| crystal | case | functional | remark | largest free energy barrier at 25 °C measured from the reactants or any preceding minimum [kJ mol⁻¹] | log10(k_Eyring/s⁻¹) per bond at 25 °C in pure water |
|---|---|---|---|---|---|
| aqueous cleavage of the Si-Si bond of SiF-Si across the dimer of a nine-atom cage cut from Si(100) and capped with H (a cluster model of silicon) by water | 3 further explicit waters, in pure water, direct path with no adduct | LC-ωPBE-D3(BJ)/SMD//B3LYP-D4 | this method missed its lab check; a lower path may exist | 100.7 | -4.8 |